## trigonal FeCoGa [P3̄m1, trigonal]
DFT (r2SCAN) results
formation energy per atom: -0.14 eV/atom

## HgZnAsCl [Pna21]
DFT (r2SCAN) results
formation energy per atom: -0.58 eV/atom

## rhombohedral KIrTe₂ [R3̄m, rhombohedral], carriers: electrons
a model fitted to full electron-phonon transport (PBEsol, on bands fitted to HSE06's, with spin-orbit coupling) results
maximum n-type power factor (direction-averaged, from a model fitted to full matrix elements): 49 μW/(cm K²)

## Cs2GeO3 [Cmcm]
r2SCAN0 results
low-frequency dielectric constant: 7.6